DFT results

With DFT-r2SCAN, we obtain for orthorhombic LaAg<sub>3</sub>Al<sub>2</sub> (Cmcm) a nearest neighbours (Ag–Al) of 2.58 Å and a nearest neighbours (La–Ag) of 3.25 Å.

Calculations on rhombohedral Mg<sub>3</sub>Au<sub>4</sub>Ge (R-3m) with DFT-r2SCAN yield a nearest neighbours (Mg–Au) of 2.80 Å and a nearest neighbours (Au–Ge) of 2.85 Å.